At the N12 level, potassium hexafluoroantimonate in R-3 shows a mean atomic volume of 15.8 Å3/atom. According to GGA-PBEsol, Rh2CoBi in I4/mmm has a mean atomic volume of 15.1 Å3/atom. According to DFT-LDA, BiIn4Te3 in I4/mmm has a theoretical electronic band gap of 0.00 eV. According to evGW@r²SCAN, LiAs3O8 in C2/m ((001) biaxial strain, ε = -3%) has a theoretical electronic band gap of 5.40 eV.